LaPSe (space group Pnma, orthorhombic), neutral vacancy on the Se sublattice (VSe), supercell of 24 atoms; DFT-LDA; calculated HOMO-LUMO energy gap ΔEHL 0.000 eV
MgHgS2 (space group I-42d), As substituting for S, 1 in 16; HSE12; calculated HOMO-LUMO energy gap ΔEHL 0.000 eV
CuCrGeS₄ (space group C2/m, monoclinic), neutral antisite Ge on the S sublattice (GeS) (next to 1 Cr, 1 Cu and 2 Ge), supercell of 28 atoms; HSE (remark: doubtful: the moment doesn't fit the electron count, so bands are partly filled on this k-mesh); calculated HOMO-LUMO energy gap ΔEHL 0.000 eV; total magnetization of the cell 1.75 μ_B; highest spin moment of any atom 3.157 μ_B
InGa₅N₃As₃ (space group P3m1, trigonal), substitutional Si on the N site (SiN) (site 1 of 3), sublattice concentration 1/12; r²SCAN (remark: doubtful: the moment doesn't fit the electron count, so bands are partly filled on this k-mesh); calculated HOMO-LUMO energy gap ΔEHL 0.000 eV
Ag2ZnSnS4 (space group I-42m), Hg substituting for Ag, 1 in 8; PBEsol+D3(BJ); calculated HOMO-LUMO energy gap ΔEHL 0.000 eV
MgMoF5 (space group C2/c), Na substituting for Mg, 1 in 4; HSE (remark: not the ground state; doubtful: the k-mesh, or the interpolation on it, may be too coarse); calculated HOMO-LUMO energy gap ΔEHL 0.212 eV
CdSnPSb (space group I2₁2₁2₁, orthorhombic), substitutional In on the Sn site (InSn), sublattice concentration 1/8; HSE; calculated HOMO-LUMO energy gap ΔEHL 0.000 eV
BiCrF₆ (space group R3̄, rhombohedral), neutral vacancy on the Bi sublattice (VBi), supercell of 32 atoms; HSE; calculated HOMO-LUMO energy gap ΔEHL 2.762 eV; total magnetization of the cell 9 μ_B; highest spin moment of any atom 2.856 μ_B
TaNb₇As₃P₅ (space group C2, monoclinic), substitutional Ti on the Nb site (TiNb) (site 2 of 4), sublattice concentration 1/14; GGA-PBEsol; calculated HOMO-LUMO energy gap ΔEHL 0.000 eV
In₄GaBAs₆ (space group P1, triclinic), substitutional Si on the B site (SiB), sublattice concentration 1/4; r2SCAN+D3(BJ)-ATM; calculated HOMO-LUMO energy gap ΔEHL 0.000 eV
Hg2ZnSTe2 (space group Cm); HSE; calculated HOMO-LUMO energy gap ΔEHL 0.161 eV
cubic SrSi₂, substitutional As on the Si site (AsSi), sublattice concentration 1/16; MS2; calculated HOMO-LUMO energy gap ΔEHL 0.000 eV